crystal & case & method & minimum O–Si pair separation r$_{min}$ attained in the simulation box [Å] & minimum Si–Si pair separation r$_{min}$ attained in the simulation box [Å] \\
\hline
disilicon dinitride oxide (Si$_2$N$_2$O) & knocked-on silicon atom, in sinoite (c < b < a), an atom bonded to 3 N and 1 O in a 200-atom cell at 0 K, recoiling along [0.15 0.22 -1], 48° off-bond, 0.8 Å from the N atom 3.1 Å ahead, one 61.6 eV recoil event & r²SCAN molecular dynamics & 1.41 & 1.69 \\